We ran DFT-HSE06 on a (011)-oriented surface of gamma-orthorhombic boron (B-terminated, with B, B and B beneath, from the bulk band edges) and found that its EA is 3.17 eV. When the oxygen self-interstitial in magnesium bismuthate in P42/mnm, #136 is calculated with r2SCAN with HSE06 band edges, the number of unpaired electrons in the +2 charge state is 0.00, the number of unpaired electrons in the +1 charge state is 1 and the number of unpaired electrons in the 0 charge state is 0.00.